InTi2C MAX phase, pressurized to 5 GPa | PBE+SOC | D(E) averaged from about 0.2 eV below to about 0.2 eV above EF 0.304 states/eV per atom
PdZn in P4/mmm, on the lattice of NiZn | PBEsol | D(E) averaged from about 0.2 eV below to about 0.2 eV above EF 0.180 states/eV per atom | average Fermi velocity 11.97 10⁵ m/s | G_VRH 120.7 GPa | VRH Young's modulus 328.1 GPa | C11 574.1 GPa | C12 254.0 GPa
Ti2ZrHfN4 in P4/mmm | PBE | D(E) averaged from about 0.2 eV below to about 0.2 eV above EF 0.413 states/eV per atom
rock-salt HfC in Fm-3m | r2SCAN | D(E) averaged from about 0.2 eV below to about 0.2 eV above EF 0.119 states/eV per atom